r²SCAN gives ZrNb2Sb [Cmcm] a Zr 4d orbital occupancy per atom of 3.3, an occupied Zr 4d band centre relative to E_F of -2.11 eV, a Nb 4d orbital occupancy per atom of 4.2, an occupied Nb 4d band centre relative to E_F of -1.85 eV, a Sb 5s orbital occupancy per atom of 1.4 and an occupied Sb 5s band centre relative to E_F of -10.56 eV.